First-principles data

- KSrN4 in C2/m, (001)-oriented surface: r2SCAN+rVV10 WF 1.9 eV
- Nb6Si5 in Ibam, (101)-oriented surface: r2SCAN WF 4.1 eV
- La5Pt2O12 in C2/m, (10-1)-oriented surface: r2SCAN WF 3.6 eV
- TiIr3Al2 in P-3m1, (11-20)-oriented surface: r2SCAN WF 4.9 eV
- TlHfTe2 in R-3m, (0001) surface: r2SCAN WF 2.7 eV
- Sr2Ho3Se6 in C2/m, (131)-oriented surface: r2SCAN+rVV10 WF 2.7 eV
- Sc2OsZn in Fm-3m, (110) surface: r2SCAN+rVV10 WF 3.9 eV
- Bi4Te in P-3m1, (01-13)-oriented surface: r2SCAN+rVV10 WF 4.2 eV
- Nd4Rh2Hg5 in P2/m, (100)-oriented surface: r2SCAN WF 3.9 eV
- MAX-phase Mo2GaC, (10-12)-oriented surface: r2SCAN WF 3.9 eV
- A15 Ta3Au in Pm-3n, (321) surface: r2SCAN WF 4.0 eV
- V3MoO6 in R32, (10-14)-oriented surface: r2SCAN+rVV10 WF 3.9 eV
- CaCo2Ge2 in I4/mmm, (103) surface: r2SCAN WF 3.9 eV
- CaPdZn in Pnma, (201)-oriented surface: r2SCAN WF 3.2 eV
- Sr2SnBi2 in Immm, (112)-oriented surface: r2SCAN+rVV10 WF 3.4 eV
- YGa2 in P6/mmm, (10-11)-oriented surface: r2SCAN WF 4.1 eV
- IrPt4 in R-3m, (0001)-oriented surface: r2SCAN WF 5.6 eV
- Zr5N2 in C2/c, (111)-oriented surface: r2SCAN WF 3.3 eV
- Ti3Al in P63/mmc, (30-31) surface: r2SCAN WF 3.9 eV
- Ni2NbGa in P63/mmc, (10-11) surface: r2SCAN WF 4.3 eV
- Pd3B in C2/m, (001)-oriented surface: r2SCAN WF 4.7 eV
- AuSi in Cmcm, (310)-oriented surface: PBEsol WF 4.7 eV
- B2 ScIr in Pm-3m, (211) surface: r2SCAN WF 3.5 eV
- CdTi3N2 in P63/mmc, (10-10)-oriented surface: r2SCAN WF 3.7 eV